With DFT-HSE06, we obtain for Fe₃CrZr₂ (R-3m, No. 166) (remark: not the ground state; doubtful) a formation energy per atom of 0.0 eV/atom.
Calculations on AuNi₂CuN (P4/mmm, No. 123) with DFT-r2SCAN yield a mass per unit volume of 11.61 g/cm3, a mean nearest-neighbor separation of 2.059 Å, a lattice constant a of 3.774 Å, a c lattice constant of 3.934 Å and an avg. NN distance at the Cu site (2 neighbors) of 1.967 Å.
With DFT (LDA), we obtain for Na2TlInF6 (R3) a CBM effective mass of 0.81 m_0.
With DFT-r2SCAN, we obtain for SnCdS₂ (R-3m, No. 166) a mass per unit volume of 5.476 g/cm3, a mean nearest-neighbor separation of 2.803 Å, a lattice constant a of 3.989 Å, a c lattice constant of 38.99 Å and an avg. NN distance at the Cd site (6 neighbors) of 2.759 Å.
With HSE06+D3, we obtain for In₂Se₂BrI (Cm, No. 8) a mass per unit volume of 4.735 g/cm3, a mean nearest-neighbor separation of 2.583 Å, a lattice constant a of 15.36 Å, a b-axis length of 4.155 Å, a c lattice constant of 7.372 Å and a lattice angle β of the conventional cell of 117.6 °.
With N12, we obtain for NiCoIr₂ (C2/m, No. 12) a volume of 12 Å3/atom.
Calculations on IrLiS₂ (P-3m1, No. 164) with SevenNet-l3i5 (machine-learned potential) yield a volume of 16 Å3/atom.
Calculations on Si₆GeCSn₄ (C2, No. 5) with DFT-r2SCAN yield a lattice constant a of 5.651 Å, a b-axis length of 17.07 Å, a c lattice constant of 5.650 Å, a mass per unit volume of 4.435 g/cm3, a mean nearest-neighbor separation of 2.304 Å and a lattice angle β of the conventional cell of 90.28 °.
Calculations on MgIn3 (I4/mmm) with AM05 yield a lowest Γ-point phonon frequency excluding acoustic modes (imaginary reported as negative) of 72.86 cm-1.
With HSE06+D3, we obtain for LaFClI (R3m, No. 160) a lattice constant a of 4.225 Å, a c lattice constant of 22.00 Å, a mass per unit volume of 4.691 g/cm3, a mean nearest-neighbor separation of 2.793 Å, a min. Cl–1NN distance of 2.969 Å and a distance from Cl to its farthest first-shell neighbor of 2.975 Å.
With DFT-HSE06, we obtain for AgPd₂W (P4/mmm, No. 123) a lowest Γ-point phonon frequency excluding acoustic modes (imaginary reported as negative) of 89.00 cm-1.
With DFT-r2SCAN, we obtain for HgAg₂SiSSe₃ (Cm, No. 8) (remark: without LO-TO splitting) a top zone-centre optical mode of 497 cm-1.